DFT results

According to optPBE-vdW, the (100) surface plane of InGa2As2Sb (I-4m2) (10.5 Å film) (remark: doubtful: it includes the strain energy of another functional's geometry) has a surface energy σ of 0.6 J/m2.
At the r2SCAN meta-GGA level, the (110) surface of Ba2LuWO6 (Fm-3m) (5.9 Å film) shows a surface energy σ of 1.3 J/m2.